DFT results

r2SCAN predicts that the Se(O) defect in ceria (CeO2) (space group Fm-3m) has a Bader charge of the Se atom in charge state +6 of 1.97 e and a Bader charge of the Se atom in charge state 0 of -0.68 e.